Calculated properties

crystal, case, method, remark, Bader atomic charge q(N) in the electronic ground state [e], "net Bader charge of the core-ionized nitrogen atom, core-hole charge included [e]"
NH2/NH-terminated β-Si3N4(0001) with 6.0 NH2 nm⁻² and 6.0 NH nm⁻², "surface N atom (bonded to 3 H and Si; donating an H bond to Cl, donating an H bond to N; level with the adsorbate-free surface's top heavy atom) beside reacted HCl (split into Cl (with no bond to the surface) and H (on N)), adsorbate coverage of 0.67 per nm²", r2SCAN on r2SCAN+rVV10 geometries, other products may be lower, -1.50, -1.43